Computed values

zinc-blende InP (F$\bar{4}$3m), As$_{\mathrm{In}}$, spin-1/2 center with charge +1 and near-T$_d$ symmetry; r2SCAN on HSE06 geometries; net unpaired spin on all arsenic atoms combined 0.06 electrons; net unpaired spin on all indium atoms combined 0.08 electrons; net unpaired spin on all phosphorus atoms combined 0.86 electrons
wurtzite GaN (P63mc), As on N's site next to F on N's site, charge +1, spin 1/2, about C1 symmetry; DD-PBE0 on HSE06 geometries (remark: this charge is never the stable one); net unpaired spin on all arsenic atoms combined 0.03 electrons; net unpaired spin on all fluorine atoms combined 0.10 electrons; net unpaired spin on all gallium atoms combined 0.54 electrons; net unpaired spin on all nitrogen atoms combined 0.34 electrons